According to r2SCAN+rVV10, SrAgSF (P4bm) has a calculated direct band gap of 2.06 eV. At the HSE06 hybrid DFT level, ordered Cs₀.₅Rb₀.₅I (P4/mmm) shows a calculated direct band gap of 4.77 eV.